## CuSn2 (No. 225), fixed PdSn2 cell
PBEsol results
directionally averaged bare plasma frequency: 8.779 eV
direction-averaged ρλ: 8.267 10⁻¹⁶ Ω m²

## MgLa4Cu (No. 123)
r²SCAN results
directionally averaged bare plasma frequency: 3.575 eV
ħω_p,ab: 3.916 eV
ωp ∥ c: 2.770 eV
direction-averaged ρλ: 14.41 10⁻¹⁶ Ω m²
product of resistivity and electron mean free path in the ab plane: 12.64 10⁻¹⁶ Ω m²
c-axis resistivity–mean free path product: 20.01 10⁻¹⁶ Ω m²

## W3IrPt2 (No. 123), fixed Nb3IrPt2 cell
PBEsol results
directionally averaged bare plasma frequency: 4.886 eV
ħω_p,ab: 5.433 eV
ωp ∥ c: 3.548 eV
direction-averaged ρλ: 12.00 10⁻¹⁶ Ω m²
product of resistivity and electron mean free path in the ab plane: 10.16 10⁻¹⁶ Ω m²
c-axis resistivity–mean free path product: 18.83 10⁻¹⁶ Ω m²

## Rh2PtInB (No. 123)
r²SCAN results
directionally averaged bare plasma frequency: 1.641 eV
ħω_p,ab: 1.733 eV
ωp ∥ c: 1.440 eV
direction-averaged ρλ: 71.78 10⁻¹⁶ Ω m²
product of resistivity and electron mean free path in the ab plane: 63.46 10⁻¹⁶ Ω m²
c-axis resistivity–mean free path product: 97.30 10⁻¹⁶ Ω m²

## TiPdTe4 (No. 164)
PBEsol results
remark: doubtful
directionally averaged bare plasma frequency: 2.721 eV
ħω_p,ab: 3.067 eV
ωp ∥ c: 1.845 eV

## MgLuY (I4mm)
r²SCAN results
directionally averaged bare plasma frequency: 2.781 eV
ħω_p,ab: 2.701 eV
ωp ∥ c: 2.933 eV
direction-averaged ρλ: 19.45 10⁻¹⁶ Ω m²
product of resistivity and electron mean free path in the ab plane: 21.08 10⁻¹⁶ Ω m²
c-axis resistivity–mean free path product: 16.84 10⁻¹⁶ Ω m²

## In3Ga (Pm-3m)
r²SCAN results
directionally averaged bare plasma frequency: 10.28 eV
direction-averaged ρλ: 7.423 10⁻¹⁶ Ω m²

## SrCu3Ag2 (P6/mmm)
r²SCAN results
directionally averaged bare plasma frequency: 5.811 eV
ħω_p,ab: 4.649 eV
ωp ∥ c: 7.621 eV
direction-averaged ρλ: 12.29 10⁻¹⁶ Ω m²
product of resistivity and electron mean free path in the ab plane: 17.11 10⁻¹⁶ Ω m²
c-axis resistivity–mean free path product: 7.868 10⁻¹⁶ Ω m²

## Y2Pt2Ag (No. 71), fixed Y2Pt2Cu cell
r²SCAN results
directionally averaged bare plasma frequency: 3.685 eV
direction-averaged ρλ: 18.29 10⁻¹⁶ Ω m²

## Sr2PdAuN (No. 123)
PBEsol results
remark: doubtful
directionally averaged bare plasma frequency: 2.239 eV
ωp ∥ c: 3.037 eV
c-axis resistivity–mean free path product: 22.77 10⁻¹⁶ Ω m²

## VWCN (No. 156), uniaxially strained by +1.6% along [11-20], zero transverse strain
PBEsol results
remark: doubtful: the differences between the cells may be largely numerical noise or rounding
directionally averaged bare plasma frequency: 2.105 eV
direction-averaged ρλ: 33.26 10⁻¹⁶ Ω m²

## TaRhCu4 (No. 216)
PBEsol results
remark: doubtful: two programs disagree under PBEsol
directionally averaged bare plasma frequency: 2.577 eV

## CdGaSn2 (P4/mmm)
r²SCAN results
directionally averaged bare plasma frequency: 9.784 eV
ħω_p,ab: 10.49 eV
ωp ∥ c: 8.199 eV
direction-averaged ρλ: 7.605 10⁻¹⁶ Ω m²
product of resistivity and electron mean free path in the ab plane: 6.636 10⁻¹⁶ Ω m²
c-axis resistivity–mean free path product: 10.74 10⁻¹⁶ Ω m²

## Sr4Ag (No. 221)
r²SCAN results
directionally averaged bare plasma frequency: 3.067 eV
direction-averaged ρλ: 25.75 10⁻¹⁶ Ω m²

## Ag3Al (No. 166)
PBEsol results
directionally averaged bare plasma frequency: 7.263 eV
ħω_p,ab: 7.249 eV
ωp ∥ c: 7.291 eV
direction-averaged ρλ: 10.30 10⁻¹⁶ Ω m²
product of resistivity and electron mean free path in the ab plane: 9.705 10⁻¹⁶ Ω m²
c-axis resistivity–mean free path product: 11.74 10⁻¹⁶ Ω m²

## LaRhP (No. 194)
r²SCAN results
directionally averaged bare plasma frequency: 4.509 eV
ħω_p,ab: 5.303 eV
ωp ∥ c: 2.183 eV
direction-averaged ρλ: 12.57 10⁻¹⁶ Ω m²
product of resistivity and electron mean free path in the ab plane: 9.747 10⁻¹⁶ Ω m²
c-axis resistivity–mean free path product: 29.81 10⁻¹⁶ Ω m²